{"formula": "intermetallic Mg6CoSn2", "sg": "P-62m, No. 189", "case": "Al(Mg) (13-fold site), 1 in 18", "xc": "PET-OMat-S (machine-learned potential)", "substitution energy [eV]": 0.2}
{"formula": "Al7N2As5", "sg": "Cm, No. 8", "case": "Si(As) (site 3 of 3), 1 in 10", "xc": "SCAN+rVV10", "remark": "doubtful: it includes the strain energy of another functional's geometry", "substitution energy [eV]": 2.0}
{"formula": "lanthanum bismuth oxide (La3BiO)", "sg": "R-3m, No. 166", "case": "S(O), 1 in 9", "xc": "MACE-MPA-0 (machine-learned potential)", "substitution energy [eV]": 3.0}
{"formula": "vanadium aluminum germanide (V6AlGe)", "sg": "Pm-3, No. 200", "case": "Pb(Ge), 1 in 4", "xc": "r²SCAN", "substitution energy [eV]": 2.1}
{"formula": "intermetallic Pd3Au4Bi", "sg": "I4/mmm, No. 139", "case": "Pt(Pd) (next to 8 Au and 4 Pd), 1 in 15", "xc": "MACE-MPA-0 (machine-learned potential)", "substitution energy [eV]": 0.3}
{"formula": "Cd2SnO4", "sg": "Pbam", "case": "Si substituting for Cd, 1 in 8", "xc": "SevenNet-l3i5+D3(BJ) (machine-learned potential)", "substitution energy [eV]": -0.4}
{"formula": "indium gallium selenide (InGaSe2)", "sg": "P-6m2, No. 187", "case": "Pb(Ga) (next to 1 In and 3 Se), 1 in 12", "xc": "r2SCAN+D3(BJ)", "substitution energy [eV]": 1.3}
{"formula": "tantalum molybdenum nitride (TaMoN)", "sg": "P4/nmm, No. 129", "case": "Ca(Ta), 1 in 8", "xc": "SevenNet-l3i5 (machine-learned potential)", "substitution energy [eV]": 0.9}